Simulation summary

Compound & Symmetry & System & Method & Remark & Ge local moment for q = 0 (PAW sphere) [μB] & Ge local moment for q = -1 (PAW sphere) [μB] \\
\hline
wurtzite CdS & P63mc & Ge on S's site & r2SCAN+rVV10 & the spin is unsure & 0.53 & 0.26 \\